Crystal & Symmetry & Case & Method & Remark & Result \\
\hline
theta-phase CuAl$_{2}$, (101)[010] symmetric tilt GB, Si on Cu site & - & area per solute atom of 0.92 nm² & RPBE & not checked against measurements; a lower structure of the clean boundary exists & Rice-Wang change in the work of separation per solute atom (negative if embrittling) (solute at its most stable site on either fracture surface) -0.52 eV \\
reaction Hf(N(CH3)2)(NH)* → Hf(N(CH3)2)* + NH* on Hf/N-terminated HfN(100) & - & - & RPBE//rev-vdW-DF2 & this method puts whole depositions too far uphill; the program warned about an electronic state & reaction energy (each species adsorbed separately) 2.10 eV \\
grain-boundary H in fcc Cu (Σ17 symmetric tilt, (410) plane, [001] axis) & - & area per solute atom of 0.79 nm² & RPBE & only its sign in r2SCAN was checked against measurements & Rice-Wang change in the work of separation per solute atom (negative if embrittling) (solute left where the cleavage finds it) -0.32 eV \\
beta-silicon nitride & P6$_{3}$/m & germanium-carbon pair (Ge$_{Si}$–C$_{Si}$), defect charge 0, Cs point symmetry & HSE06 at r2SCAN's lattice & - & mean distance from C to 4 N neighbours (for the defect's C) 1.526 Å \\
C–O cleavage step CO(ad) → C(ad) + O(ad) on Rh(211) initially covered with 7.5 × 10¹⁴ O atoms per cm² & - & periodic surface cell of 1.07 square nanometres & r2SCAN+rVV10//rev-vdW-DF2 & not checked against measurements; the layer rearranges into a higher form than its reference, and a lower one may exist; the slab's lower magnetic state isn't used & reaction energy (each species adsorbed separately) 1.37 eV \\
1T-hafnium disulfide & - & zinc interstitial defect & r2SCAN+rVV10 & - & distance from the Zn atom to its nearest neighbour, S (charge +2) 2.51 Å \\
short-circuited TiN(111)/Al$_{0.67}$Sc$_{0.33}$N(0001)/TiN(111) capacitor with a wurtzite film and Ti-terminated electrodes & - & 12 cation layers thick, ordered alloy with minority cations in zigzag chains, rock-salt TiN strained to match the film, abrupt interfaces, single domain & r2SCAN+rVV10 & not checked against measurements; the electrode is strained by up to 5.6% & out-of-plane polarization in the film's middle as a share of the bulk's 104 % \\
pristine p(2×2)-reconstructed Si(100) with buckled dimers & - & C atom (bonded to 3 H and C; C-C 1.51 Å) of intact adsorbed GaEt3, adsorbed at an areal density of 0.85/nm² & HSE06 ΔSCF on r2SCAN+rVV10 geometries & not checked against measurements; at best metastable, as a reacted form is lower & core-level C 1s binding-energy shift (relative to C bonded to 3 H and C in gaseous GaEt3) -1.03 eV \\
a-Ta$_{2}$O$_{5}$ (4.7 OH/nm²) & - & reaction O-H* + Ru(dmbd)(CO)3 → O-Ru(CO)3(dmbd·H)* (Ru(dmbd)(CO)3 = tricarbonyl(2,3-dimethylbutadiene)ruthenium), 1.27 nm² periodic slab model & rev-vdW-DF2//r2SCAN+rVV10 & not checked against measurements; one patch of a glass that a learned potential made; the slab has a lower form & reaction energy (from the separated reactants to the adsorbed products, with the surface annealed) -1.00 eV \\
titanium aluminum nitride (TiAlN$_{2}$) & I4$_{1}$/amd & interstitial lithium (Li$_{i}$) diffusion, atomically ordered alloy & DFT-r2SCAN & - & Bader charge of Li (in the lowest state) 0.78 e; magnetic moment of Li (in the lowest state) 0.0 μB; relaxation volume (in the lowest state) 8.8 Å³; shortest Li-N distance (in the lowest state) 1.78 Å; shortest Li-Ti distance (in the lowest state) 2.04 Å; shortest Li-Al distance (in the lowest state) 2.06 Å \\
aqueous half-reaction [MoOF(OH)3]⁻ + H2O + H⁺ + e⁻ ⇌ [MoF(OH)4(H2O)]⁻ & - & - & PBE0-D3(BJ)/SMD//B3LYP-D4 with no outer waters & the same calculation in ωB97M-V/SMD missed its lab check; the method's mean absolute error on like measurements is 0.38 V & standard reduction potential vs SHE -0.81 V \\
amorphous In-Ga-Zn oxide (In:Ga:Zn = 3:1:2) & - & O atom (bonded to 2 In and 1 Zn; 3.23 Å from the defect) at interstitial H (charge +1; as a hydroxyl; nearest metals Zn at 2.3 Å, Zn at 2.3 Å, Zn at 2.5 Å, In at 2.6 Å and In at 2.7 Å) & DFT-r2SCAN & not checked against measurements; a learned potential made the glass; without the cell's charged background, about 0.2 eV higher per unit of positive charge; with the core hole its sign may differ & initial-state O 1s binding-energy shift (relative to its element's mean in the defect-free film) -0.34 eV; initial-state O 1s binding-energy shift (relative to the same atom without the defect) -0.03 eV \\